DFT results

Task: estimate the r2SCAN+D3(BJ) result for orthorhombic TaNb3Pt12 (space group #42) (remark: doubtful: it includes the strain energy of another functional's geometry).
Answer: energy of mixing from TaPt3 and NbPt3 in the Pmmn structure -0.131 meV/atom